Computed values

crystal & system & theory & remark & result \\
\hline
fragmentation of surface-bound Rh(CH$_{2}$CHCH$_{2}$)(CO)$_{2}$ into surface-bound Rh(CO)$_{2}$ and CH$_{2}$CHCH$_{2}$ on the (111) face of rhodium initially covered by 2.0 CH$_{2}$CHCH$_{2}$/nm² & 1.01 nm² cell & optB88-vdW//rev-vdW-DF2 & the same calculation in rev-vdW-DF2 missed its lab check on clean surfaces' barriers; the layer rearranges into a higher form than its reference, and a lower one may exist; DFT didn't follow the whole path & activation barrier from the adsorbed reactant 1.13 eV; energy of the transition state relative to the gas-phase reactant -2.11 eV; energy of the transition state less that on the clean surface, both relative to the gas 0.53 eV \\
reaction Mo(CH2CHCH2)Cp(CO)2* → Mo(cyclo[CCHCHCHCH])(CH2CHCH2)(CO)2* + H* on Mo(321) precovered with 6.6 CO per nm² & 1.67 nm² cell & r²SCAN+rVV10//rev-vdW-DF2 & the same calculation in rev-vdW-DF2 missed its lab check on clean surfaces' barriers; an adsorbate's ring lies on the surface, and has nearly left its metal; the barrier may be far too high, as the path may not begin at the reactant's lowest pose; the barrier may be too low, as DFT didn't follow the whole path & activation barrier from the adsorbed reactant 1.49 eV \\
the reaction Ru(Me-amd)2(CO)2* → Ru(Me-amd)2(CO)* + CO* on Ru(0001) precovered with 5.0 O per nm² & 1.59 nm² cell, Me-amd: N,N'-dimethylacetamidinate & r²SCAN+rVV10//rev-vdW-DF2 & the same calculation in rev-vdW-DF2 missed its lab check on clean surfaces' barriers & activation barrier from the adsorbed reactant 0.51 eV; energy of the transition state relative to the gas-phase reactant -4.04 eV \\
CH$_{3}$OH* → CH$_{3}$O* + H* on acac-precovered Ir(111) (3.1 acac/nm²) & 1.61 nm² cell, acac: acetylacetonate & optB88-vdW//rev-vdW-DF2 & the same calculation in rev-vdW-DF2 missed its lab check on clean surfaces' barriers; the layer has a lower arrangement that the search missed; the layer rearranges into a higher form than its reference, and a lower one may exist; the search may have missed a lower arrangement of the layer & activation barrier from the adsorbed reactant 0.98 eV; energy of the transition state relative to the gas-phase reactant 0.47 eV \\